We ran RPBE//rev-vdW-DF2 on the reaction Cu(acac)2* + O* → Cu(CH3C(O)CHC(CH2)O)(acac)* + OH* on Cu(111) (acac: acetylacetonate) (remark: this method puts whole depositions too far uphill) and found that its reaction energy relative to isolated adsorbed species, without coadsorbate interactions is 0.02 eV.

We ran PBE0-D3(BJ)//ωB97X-D3(BJ) on the gas-phase electron-impact dissociative ionization CHF2I + e⁻ → F⁺ + CHFI + 2e⁻ and found that its thermodynamic threshold (T = 0 K) is 22.27 eV.

We ran DD-PBE0 on HSE06 geometries on Cu substituting for Ti in rutile (TiO2) (charge 0, spin 3/2, about C1 symmetry, nucleus: O with 2 Ti at 1.88 to 1.93 Å and 1 Cu at 1.99 Å, 1.99 Å from the atom with the most spin, mean of 3 alike) (remark: a lower, rearranged state exists) and found that its ¹⁷O Fermi contact term is -16.0 MHz, its ¹⁷O dipolar hyperfine coupling T (A∥ = a_iso + 2T) is -8.11 MHz, its oxygen-17 quadrupole coupling constant (QCC) is -3.79 MHz and its net spin within the atom's Voronoi cell is 0.150 electrons.

When an O atom (bonded to 2 In and 1 Ga at 1.87 to 2.21 Å) in amorphous InGaZnO_x (In/Ga/Zn molar ratio 3/2/1) (undefected host, quenched structure no. 2) is calculated with HSE06 on r2SCAN geometries (remark: such values missed their lab check; a learned potential made the glass), the NQCC C_Q for ¹⁷O is 4.03 MHz.

When the removal of one surface atom as H2O(g) on initially bare amorphous HfO2, after adsorbing 5.0 HBr per nm² (1.20 nm² cell) is calculated with rev-vdW-DF2//r2SCAN+rVV10 (remark: not checked against measurements; a rebuilt layer, which a real surface needn't reach; an upper bound; one patch of a glass that a learned potential made), the energy of removal at the most favourable site found, using surface ligands where any are needed is 1.05 eV.

We ran r2SCAN+rVV10//rev-vdW-DF2 on the NO adsorbate on the Si termination of hexagonal MoSi2(10-11) (remark: the same calculation in rev-vdW-DF2 missed its lab check; some starts fell apart, so it may be short-lived) and found that its adsorption energy (negative values indicate binding) is -2.62 eV and its ΔE_form with NH3, H2O and H2 gases as the energy reference is 1.84 eV.

We ran r2SCAN + Landauer transport on hcp Ru asymmetric 70° GB (10 -6 -4 1)/(8 -6 -2 -9) with interstitial H (112 sites prescreened with a machine-learned potential, this one at rank 1 from the most stable, 0.99 solute atoms per square nanometre) (remark: this method missed its lab check on pure metals' clean boundaries) and found that its ΔRA relative to the clean boundary is 0.009 fΩ m², its specific resistance (resistance × area) is 0.769 fΩ m², its 1 − T̄ for electrons incident from the (10 -6 -4 1) grain (T̄ = mean transmission probability) is 51.9 %, its 1 − T̄ for electrons incident from the (8 -6 -2 -9) grain (T̄ = mean transmission probability) is 57.7 % and its areal Landauer conductance is 0.7129 ×10¹⁵ S/m².

We ran rev-vdW-DF2//r2SCAN+rVV10 on an inhibitor layer of butanethiol (bound by BuSH → C4H9S* + H*) on bare TiC(100) slab (1.21 nm² supercell) (remark: r2SCAN+rVV10 missed its lab check on layers' densities and losses) and found that its differential reaction energy per molecule between coverages of 0 and 0.8 nm⁻² is -1.45 eV, its differential reaction energy per molecule between coverages of 0.8 and 1.6 nm⁻² is -1.39 eV, its differential reaction energy per molecule between coverages of 1.6 and 2.5 nm⁻² is -1.09 eV and its differential reaction energy per molecule between coverages of 2.5 and 3.3 nm⁻² is -0.73 eV.

We ran PBE0-D3(BJ)//ωB97X-D3(BJ) on the gas-phase dissociative ionization e⁻ + HfCp2Br → HfCp2⁺ + Br + 2 e⁻ (remark: not checked against measurements) and found that its thermodynamic threshold (T = 0 K) is 10.06 eV.

When the gas-phase reaction SiH(CH3)3 → SiH(CH3)2 + CH3 is calculated with ωB97M-V//PBE0-D3(BJ) (remark: not checked against measurements), the heat of reaction, ΔH, at 298 K is 390.3 kJ mol⁻¹.

When MoO2Cl2 adsorbed on a full inhibitor layer of ethanol (bound by EtOH + OH* → C2H5O* + H2O; 4.7 per nm²), less one molecule per cell, on amorphous Ta2O5 surface bearing 4.7 OH groups per nm² (cell footprint 1.27 nm², gas pressure set to 10 Pa) is calculated with transition-state theory on r2SCAN+rVV10 (remark: not checked against measurements; one patch of a glass that a learned potential made; the slab has a lower form; with estimated vibrations), the log10(equilibrium coverage) of the molecularly adsorbed species at 400 °C, as a fraction of sites and with reactions neglected is -5.7.

We ran PBEsol ΔSCF on r2SCAN geometries on N substituting for C next to a missing Si atom in 4H-SiC in P63mc (4H polytype, charge -3, on the Si site with 4 C at 1.88 to 1.89 Å and the C site with 4 Si at 1.88 to 1.90 Å, atom: N with 3 Si at 1.76 Å, part of the defect) (remark: such values missed their lab check) and found that its N 1s XPS chemical shift vs. N on the C site (q = +1) is -2.99 eV.

We ran r2SCAN on a Zn atom (bonded to 4 O; 3.80 Å from the defect) at an O vacancy (charge 0; the missing O was bonded to 1 In and 3 Zn; nearest metals Zn at 1.7 Å, In at 1.9 Å, Zn at 2.1 Å, Zn at 2.4 Å and Zn at 3.2 Å) in amorphous In-Zn mixed oxide with a molar In-to-Zn ratio of 1:3 (remark: not checked against measurements; a learned potential made the glass; it may ionize in a larger cell; with the core hole its sign may differ) and found that its initial-state Zn 1s core-level binding energy shift relative to the Zn average in the defect-free film is -0.09 eV and its Zn 1s BE shift (initial state only, same atom, defective minus pristine) is 0.04 eV.

We ran PBEsol ΔSCF on r2SCAN+rVV10 geometries on a C atom (bonded to H, 2 C and Pt, and to Zn of the surface) of intact adsorbed Pt(MeCp)Me3 on bare amorphous InGaZnO4 (coverage 0.86 per nm²) (remark: its lab check passed, but had no case like this; one small patch, and a learned potential made the glass) and found that its BE(C 1s) relative to E_vac of the surface prior to adsorption (single-line experimental calibration) is 290.82 eV.

We ran r2SCAN molecular dynamics on the recoil ejection of Al from the surface of bare Al(111) (kick along the outward normal to the Al atom, which has 9 Al-Al bonds to the surface and is outermost, 0.83 nm² cell at 0 K, one trajectory after a recoil of 4.55 eV) and found that its potential energy change at 9.26 fs is 0.25 eV, its potential energy change at 19.23 fs is 0.71 eV, its potential energy change at 28.04 fs is 1.13 eV, its potential energy change at 39.44 fs is 1.70 eV, its potential energy change at 52.13 fs is 2.30 eV and its potential energy change at 64.18 fs is 2.82 eV.

When the reaction Ti(CH3C(CH2)CH3)CpCl2* → TiCpCl2* + CH3C(CH2)CH3* on Al-terminated γ-TiAl(110) is calculated with optB88-vdW//rev-vdW-DF2 (remark: the same calculation in rev-vdW-DF2 missed its lab check; no saddle, as the path falls straight to the products), the barrier along the proposed path, relative to the adsorbed reactant is 0.15 eV.

When the gas-phase dissociative electron attachment e⁻ + YH(NHMe)2 → YH(NHMe) + NHMe⁻ is calculated with r2SCAN-D4//ωB97X-D3(BJ) (remark: not checked against measurements), the thermodynamic threshold (T = 0 K) is 3.47 eV.

We ran LDA on r2SCAN+rVV10 geometries on a vacuum-separated ZrO2 (011) slab containing 8 cation planes and constructed from the non-centrosymmetric orthorhombic structure (space group Pca2_1) (polar axis c, with 1 × (O added as a peroxide) on each face per 38 Å² cell, faces named by its polarization as cut) (remark: not checked against measurements; the film left that phase as it relaxed, and what it became depends on the search) and found that its slab energy in excess of the bulk crystal and free O2 at 0 K, divided by the total area of both surfaces is 1.321 J/m², its E_form from bulk monoclinic P21/c and free molecular O2 at 0 K is 430.0 meV per cation and its vacuum level step across the film (positive-polarization side minus negative-polarization side) is -0.01 eV.

We ran LAK on a stack of monoclinic HfO2(010) between Pt(111) electrodes (interface-2) (remark: one small model of the interface; run without spin; the same calculation in HSE06 failed its lab check on electron barriers) and found that its metal/oxide valence band offset, E_F − E_V(oxide) is 2.57 eV.

When gaseous MoEt⁻ (quintet, anion of: ethylmolybdenum) is calculated with r2SCAN-D4//ωB97X-D3(BJ), the E_el(septet) − E_el(quintet) is 0.20 eV.

We ran DD-RSH-CAM on an interstitial P atom in A-La2O3 (remark: the guest may have taken a host atom's site; this charge state isn't settled) and found that its distance between P and its nearest neighbor La in the -3 charge state is 2.74 Å.

When F(ads) on bare p(2×2) Si(100) with buckled Si–Si dimers (0.85/nm² coverage) is calculated with HSE06-D3//r2SCAN+rVV10 (remark: the same calculation in r2SCAN+rVV10 missed its lab check), the E_ads (negative for stable adsorption) is -5.44 eV and the adsorption energy E_ads, with ½ E(F2) as the adsorbate reference is -4.66 eV.

We ran r2SCAN-D4//PBE0-D3(BJ) on the gas-phase reaction HfCl4(OMe2) → HfCl4 + Me2O (remark: not checked against measurements) and found that its bond dissociation enthalpy at 298 K is 65.6 kJ mol⁻¹.

When an inhibitor layer of (dimethylamino)trimethylsilane (bound by SiMe3(NMe2) → SiC4H12N* + CH3*) on clean a-Al2O3 surface (1.11 nm² supercell) is calculated with rev-vdW-DF2//r2SCAN+rVV10 (remark: r2SCAN+rVV10 missed its lab check on layers' densities and losses; one more molecule would fit; one patch of a glass that a learned potential made), the θ_sat, until sites run out or further molecules gain over 0.9 eV less than the first is 0.9 molecules per nm².

When the reaction Ni(iPr-amd)2* → Ni(CH3CH(CH2)NC(CH3)NCH(CH3)CH3)(iPr-amd)* + H* on Al/Ni-terminated NiAl(110) precovered with 0.6 iPr-amd per nm² (1.64 nm² cell, iPr-amd: N,N'-diisopropylacetamidinate) is calculated with rev-vdW-DF2, the stretched C-H bond length in the TS geometry (bond breaking) is 1.55 Å, the ν_imag of the transition state (magnitude, slab frozen) is 1008 cm-1 and the net atomic Bader charges summed over the adsorbate in the transition state is -1.52 e.

When the dissociation of Co(CO)2(NO)(OH2)⁺ into Co(CO)2(NO) and H2O⁺ in the gas phase is calculated with ωB97M-V//ωB97X-D3(BJ) (remark: not checked against measurements; spin-contaminated), the dissociation energy (T = 0 K) is 6.31 eV.

When an In atom (bonded to 6 O; to 5 O without the defect; 2.82 Å from the defect) at interstitial H (charge -1; as a hydroxyl; nearest metals Zn at 2.4 Å, Zn at 2.4 Å, Zn at 2.5 Å, In at 2.8 Å and In at 2.9 Å) in amorphous InGaZnO_x (In/Ga/Zn molar ratio 3/1/2) is calculated with HSE06 on r2SCAN geometries (remark: such values missed their lab check, which had only other elements; a learned potential made the glass; metals trap two of the electrons, and in HSE06 such forms are almost never as stable as charge +1), the indium-115 quadrupolar coupling C_Q is 227 MHz.

When gaseous In(iPr)3 (name: triisopropylindium) is calculated with r2SCAN-D4//ωB97X-D3(BJ) (remark: not checked against measurements), the vertical ionization energy is 7.36 eV, the ionization energy (adiabatic) is 6.61 eV, the AEA is 0.66 eV and the first VDE of the corresponding monoanion is 1.21 eV.

When CH3C(C)CH adsorbed on W(110) is calculated with rev-vdW-DF2, the closest C(ads)–W(surf) contact is 2.00 Å, the r_max(C–C), adsorbate-internal bonds is 1.50 Å and the r_max(C–H), adsorbate-internal bonds is 1.11 Å.

We ran LAK on r2SCAN geometries on an In atom (with a share of the trapped electrons; neighbours O at 2.10, 2.16, 2.21 and 2.26 Å; nearest metal Ga at 2.53 Å; 4.94 Å from the defect) at interstitial H (charge -1; as a hydroxyl; nearest metals Ga at 2.6 Å, In at 2.6 Å, In at 2.6 Å, In at 2.7 Å and In at 3.2 Å) in amorphous In-Ga mixed oxide with a molar In-to-Ga ratio of 1:1 (remark: such values missed their lab check, which had only other elements; a learned potential made the glass; it may ionize in a larger cell; metals trap two of the electrons, and in HSE06 such forms are almost never as stable as charge +1) and found that its indium-115 quadrupolar coupling C_Q is -385 MHz and its EFG asymmetry parameter η is 0.54.

When N on O's site in amorphous In-Ga-Zn oxide (In:Ga:Zn = 1:4:1) (at an O site originally bonded to Ga at 1.83 Å, Ga at 1.87 Å, In at 2.25 Å, Fermi level at the conduction band minimum, against ½N2 and ½O2) is calculated with HSE06 (remark: a learned potential made the glass; not checked against measurements, and a related check on crystals missed; a single hole may be bound too weakly; one site in one model), the formation energy in charge state 0 is 4.59 eV.

When the band of the Hf-N stretch of N bonded to two C and Hf (mixed with the rock of CH3 bonded to N; the higher in wavenumber of 2 such; one mode per cell) at the reacting site before the step O-H* + O-Hf(C5H5)(NMe2)2* → (O)2Hf(C5H5)(NMe2)* + HNMe2 (earlier: HfCp(NMe2)3 binds at O-H and loses NMe2 as HNMe2) on amorphous SiO2 with 4.1 OH per nm² (1.5 nm² cell) is calculated with r2SCAN+rVV10 (remark: such values missed their lab check in r2SCAN+rVV10; one small patch, and a learned potential made the glass), the harmonic frequency is 552 cm-1 and the harmonic vibrational frequency upon H-to-D isotopic substitution is 488 cm-1.